| crystal | case | method | remark | result |
|---|---|---|---|---|
| clean Pt(111) | one impact of a neutral 6.8 eV Xe atom, incident at 30° from the normal, on a line that passes 0.39 Å from Pt at the top and 0.99 Å from Pt 2.3 Å below the top, slab at 0 K, depths below the host's highest atom, negative above it | r²SCAN molecular dynamics | one trajectory, not a mean | kinetic energy (KE) of the substrate atoms at a simulation time of 130.6 fs 2.82 eV; kinetic energy (KE) of the substrate atoms at a simulation time of 172.6 fs 2.40 eV; kinetic energy (KE) of the substrate atoms at a simulation time of 208.6 fs 1.78 eV; kinetic energy (KE) of the substrate atoms at a simulation time of 244.6 fs 1.74 eV; kinetic energy (KE) of the substrate atoms at a simulation time of 280.6 fs 1.93 eV; kinetic energy (KE) of the substrate atoms at a simulation time of 322.6 fs 2.17 eV |
| clean W(100) | one impact of a neutral 8 eV He atom, normal incidence, impact parameters 1.41 and 1.74 Å to two top-layer W atoms, slab at 0 K, depth measured from the topmost host atom, positive inward | r²SCAN molecular dynamics | the total energy wasn't well conserved; one trajectory, not a mean | kinetic energy (KE) of the substrate atoms at a simulation time of 0.7 fs 0.00 eV; kinetic energy (KE) of the substrate atoms at a simulation time of 4 fs 0.00 eV; kinetic energy (KE) of the substrate atoms at a simulation time of 7.3 fs 0.00 eV; kinetic energy (KE) of the substrate atoms at a simulation time of 10.8 fs 0.00 eV; kinetic energy (KE) of the substrate atoms at a simulation time of 14.6 fs 0.01 eV; kinetic energy (KE) of the substrate atoms at a simulation time of 19.7 fs 0.09 eV |
| Si(100)-(2×1):Cl with one Cl per dimer Si atom | one impact of a neutral 15 eV Ar atom, incident along the normal, aimed at a point 0.1 Å from the highest Si atom, on a line that passes 0.75 Å from Cl 1.9 Å above the top and 0.10 Å from Si at the top, slab at 0 K, depths below the host's highest atom, negative above it | r²SCAN molecular dynamics | one trajectory, not a mean | kinetic energy (KE) of the substrate atoms at a simulation time of 58 fs 9.75 eV; kinetic energy (KE) of the substrate atoms at a simulation time of 99.9 fs 6.04 eV; kinetic energy (KE) of the substrate atoms at a simulation time of 183.9 fs 3.99 eV; kinetic energy (KE) of the substrate atoms at a simulation time of 267.9 fs 4.94 eV; kinetic energy (KE) of the substrate atoms at a simulation time of 351.9 fs 4.04 eV; kinetic energy (KE) of the substrate atoms at a simulation time of 435.9 fs 3.24 eV |